Calculated properties

r²SCAN+rVV10 predicts that Li+Al co-substituted ZnO in the zinc blende structure (cation site fractions: Li 25%, Al 25%) (cell and ions relaxed to zero stress, single Zn<sub>24</sub>Li<sub>12</sub>Al<sub>12</sub>O<sub>48</sub> SQS cell) has an average QTAIM atomic charge of Zn of 1.27 e, an average QTAIM atomic charge of Al of 2.56 e, an average QTAIM atomic charge of Li of 0.89 e and an average QTAIM atomic charge of O of -1.50 e.